- amorphous mixed oxide of indium, gallium and zinc in the atomic proportions 2:3:1, O atom (bonded to 3 Ga at 1.85 to 1.90 Å) (the higher in coupling of 2 such), defect-free, quenched sample 1: LAK on r2SCAN geometries (remark: such values missed their lab check; a learned potential made the glass) NQCC C_Q for ¹⁷O 5.66 MHz
- amorphous mixed oxide of indium, gallium and zinc in the atomic proportions 4:2:3, O atom (bonded to 1 In and 2 Ga; 3.29 Å from the defect) at an O vacancy holding one H (charge +1; as H on metal; the missing O was bonded to 2 In and 1 Zn; nearest metals In at 2.0 Å, Zn at 2.1 Å, In at 2.1 Å, Ga at 3.5 Å and In at 3.5 Å): HSE06 on r2SCAN geometries (remark: such values missed their lab check; a learned potential made the glass) NQCC C_Q for ¹⁷O 3.99 MHz
- amorphous InGaZnO4, O atom (bonded to 1 In, 2 Ga and 2 Zn at 1.95 to 2.52 Å), defect-free, quenched sample 6: HSE06 on r2SCAN geometries (remark: such values missed their lab check; a learned potential made the glass) NQCC C_Q for ¹⁷O 1.57 MHz
- amorphous In-Ga-Zn oxide (In:Ga:Zn = 2:1:1), O atom (bonded to 2 In and 1 Zn at 1.98 to 2.20 Å), defect-free, quenched sample 1: HSE06 on r2SCAN geometries (remark: such values missed their lab check; a learned potential made the glass) NQCC C_Q for ¹⁷O 1.98 MHz
- amorphous mixed oxide of indium, gallium and zinc in the atomic proportions 5:1:3, O atom (bonded to 3 In at 2.04 to 2.09 Å), defect-free, quenched sample 3: LAK on r2SCAN geometries (remark: such values missed their lab check; a learned potential made the glass) NQCC C_Q for ¹⁷O 4.06 MHz
- amorphous mixed oxide of indium, gallium and zinc in the atomic proportions 1:3:6, O atom (bonded to 3 Zn; 3.59 Å from the defect) at an O vacancy holding one H (charge +1; as H on metal; the missing O was bonded to 2 Ga and 1 Zn; nearest metals Ga at 1.8 Å, Zn at 2.3 Å, Ga at 2.3 Å, Zn at 3.1 Å and Ga at 3.1 Å): r2SCAN (remark: such values missed their lab check; a learned potential made the glass) NQCC C_Q for ¹⁷O 4.51 MHz, asymmetry parameter η of the electric field gradient tensor 0.73
- amorphous In-Ga-Zn oxide (In:Ga:Zn = 4:1:1), O atom (bonded to 3 In and 1 Zn; 2.68 Å from the defect) at an O vacancy holding one H (charge +1; as H on metal; the missing O was bonded to 3 In and 1 Ga; nearest metals In at 2.1 Å, Ga at 2.2 Å, In at 2.3 Å, In at 2.7 Å and Zn at 3.0 Å): HSE06 on r2SCAN geometries (remark: such values missed their lab check; a learned potential made the glass) NQCC C_Q for ¹⁷O 2.34 MHz
- amorphous mixed oxide of indium, gallium and zinc in the atomic proportions 1:3:2, O atom (bonded to 1 In and 2 Ga; 2.94 Å from the defect) at an O vacancy holding two H (charge 0; as two H on metals; the missing O was bonded to 2 In, 1 Ga and 1 Zn; nearest metals In at 1.6 Å, Ga at 1.8 Å, Zn at 2.7 Å, In at 3.3 Å and Ga at 3.8 Å): HSE06 on r2SCAN geometries (remark: such values missed their lab check; a learned potential made the glass; the structure isn't a minimum in HSE06; includes a lasting rearrangement of the glass) NQCC C_Q for ¹⁷O 4.56 MHz
- In-Ga-O in the amorphous phase (In:Ga at. ratio 3:1), O atom (bonded to 4 In; 3.31 Å from the defect) at interstitial H (charge -1; as a hydroxyl; nearest metals In at 2.6 Å, In at 2.6 Å, In at 3.2 Å, Ga at 3.2 Å and In at 3.3 Å): LAK on r2SCAN geometries (remark: such values missed their lab check; a learned potential made the glass; it may ionize in a larger cell; metals trap two of the electrons, and in HSE06 such forms are almost never as stable as charge +1) NQCC C_Q for ¹⁷O 2.35 MHz
- Ga-Zn-O in the amorphous phase (Ga:Zn at. ratio 1:2), O atom (bonded to 1 Ga and 2 Zn; 3.60 Å from the defect) at an O vacancy holding one H (charge -1; as H on metal; the missing O was bonded to 2 Ga and 2 Zn; nearest metals Ga at 1.8 Å, Zn at 2.6 Å, Zn at 2.8 Å, Zn at 3.3 Å and Zn at 3.4 Å): LAK on r2SCAN geometries (remark: such values missed their lab check; a learned potential made the glass; metals trap two of the electrons, and in HSE06 such forms are almost never as stable as charge +1; includes a lasting rearrangement of the glass) NQCC C_Q for ¹⁷O 5.20 MHz
- amorphous mixed oxide of indium, gallium and zinc in the atomic proportions 3:1:1, O atom (bonded to 3 In and 1 Ga; 3.89 Å from the defect) at an O vacancy (charge +2; the missing O was bonded to 2 In and 2 Zn; nearest metals In at 2.0 Å, Zn at 2.3 Å, Zn at 2.3 Å, In at 3.0 Å and Zn at 3.4 Å): HSE06 on r2SCAN geometries (remark: such values missed their lab check; a learned potential made the glass; includes a lasting rearrangement of the glass) NQCC C_Q for ¹⁷O -3.03 MHz
- amorphous mixed oxide of indium, gallium and zinc in the atomic proportions 1:1:2, O atom (bonded to 1 In, 1 Ga and 1 Zn; 3.06 Å from the defect) at an O vacancy (charge +2; the missing O was bonded to 2 Ga and 1 Zn; nearest metals Ga at 2.1 Å, Zn at 2.4 Å, Zn at 3.1 Å, Ga at 3.2 Å and Zn at 3.5 Å): LAK on r2SCAN geometries (remark: such values missed their lab check; a learned potential made the glass) NQCC C_Q for ¹⁷O 4.53 MHz